Compound	System	Functional	Remark	Result
the transition state of the gas-phase reaction HfCp2Cl2 + Si(NH2)4 → Hf(NHSi(NH2)3)CpCl2 + CpH	singlet path; second reactant: a molecular model of an amino group; surface modeled: silicon nitride	ωB97X-D3(BJ)	another of the model's groups binds in the highest saddle, which may lie too low	absolute frequency of the imaginary mode 1399 1/cm; additional inter-reactant Hf–N bond distance 2.38 Å; bond order (Mayer) of the additional Hf···N bonding interaction between the reactants 0.46; sum of Hirshfeld atomic charges Σq over the fragment from reactant 1 -0.14 e
the transition state of the gas-phase protolysis AlF3 + HCl → AlClF2 + HF	singlet path	ωB97X-D3(BJ)	-	absolute frequency of the imaginary mode 662 1/cm; sum of Hirshfeld atomic charges Σq over the fragment from reactant 1 -0.12 e
transition state of the gas-phase protolysis Pt(CH3)3Cp + HCOOH → Pt(HCOO)(CH3)2Cp + CH4	singlet-state reaction	ωB97X-D3(BJ)	-	absolute frequency of the imaginary mode 1348 1/cm; sum of Hirshfeld atomic charges Σq over the fragment from reactant 1 0.13 e
transition state for the gas-phase abstraction reaction AlH(CH3)2 + H → Al(CH3)2 + H2	doublet-state reaction	ωB97X-D3(BJ)	-	absolute frequency of the imaginary mode 440 1/cm; additional inter-reactant Al–H bond distance 1.71 Å; bond order (Mayer) of the additional Al···H bonding interaction between the reactants 0.55; sum of Hirshfeld atomic charges Σq over the fragment from reactant 1 0.01 e; fragment spin population of reactant 1 0.83
activated complex through which Ta(CH3)3Cl2 and SiH2Cl2 exchange ligands in the gas phase to form Ta(CH3)2Cl3 and SiH2ClCH3	singlet-state reaction	ωB97X-D3(BJ)	-	absolute frequency of the imaginary mode 215 1/cm; sum of Hirshfeld atomic charges Σq over the fragment from reactant 1 0.05 e
transition state for the gas-phase abstraction reaction SiBr4 + CH3 → SiBr3 + CH3Br	doublet-state reaction	ωB97X-D3(BJ)	-	absolute frequency of the imaginary mode 223 1/cm; sum of Hirshfeld atomic charges Σq over the fragment from reactant 1 -0.08 e; fragment spin population of reactant 1 0.66
transition state for the gas-phase abstraction reaction MoO2I2 + CH3 → MoO2I + CH3I	doublet-state reaction	ωB97X-D3(BJ)	-	absolute frequency of the imaginary mode 384 1/cm; sum of Hirshfeld atomic charges Σq over the fragment from reactant 1 -0.05 e; fragment spin population of reactant 1 0.32
activated complex through which HfCl4 and SiH2Cl2 exchange ligands in the gas phase to form HfHCl3 and SiHCl3	elementary reaction 2 of 2 in the spin-singlet route	ωB97X-D3(BJ)	-	absolute frequency of the imaginary mode 27 1/cm; additional inter-reactant Hf–Cl bond distance 2.92 Å; bond order (Mayer) of the additional Hf···Cl bonding interaction between the reactants 0.19; sum of Hirshfeld atomic charges Σq over the fragment from reactant 1 -0.12 e
TS of the silylation MoO2Cl2(g) + SiH2Cl2(g) → MoO2(SiHCl2)Cl(g) + HCl(g)	singlet-state reaction	ωB97X-D3(BJ)	-	absolute frequency of the imaginary mode 508 1/cm; additional inter-reactant Mo–H bond distance 2.02 Å; bond order (Mayer) of the additional Mo···H bonding interaction between the reactants 0.18; sum of Hirshfeld atomic charges Σq over the fragment from reactant 1 -0.06 e
transition state of the gas-phase abstraction Cu(iPr-amd) + CH3 → Cu(CH3CH(CH3)NC(CH2)NCH(CH3)CH3) + CH4	doublet path; iPr-amd: N,N'-diisopropylacetamidinate	ωB97X-D3(BJ)	-	absolute frequency of the imaginary mode 1752 1/cm; sum of Hirshfeld atomic charges Σq over the fragment from reactant 1 -0.01 e; fragment spin population of reactant 1 0.47
activated complex through which BBr3 and AlH3 exchange ligands in the gas phase to form BHBr2 and AlH2Br	elementary reaction 2 of 2 in the spin-singlet route	ωB97X-D3(BJ)	-	absolute frequency of the imaginary mode 21 1/cm; additional inter-reactant B–Al bond distance 2.78 Å; bond order (Mayer) of the additional B···Al bonding interaction between the reactants 0.13; sum of Hirshfeld atomic charges Σq over the fragment from reactant 1 -0.07 e
protolysis transition state (TaCl5 + (CH3)3CNH2 → Ta((CH3)3CNH)Cl4 + HCl, gas phase)	singlet-state reaction	ωB97X-D3(BJ)	-	absolute frequency of the imaginary mode 328 1/cm; sum of Hirshfeld atomic charges Σq over the fragment from reactant 1 -0.05 e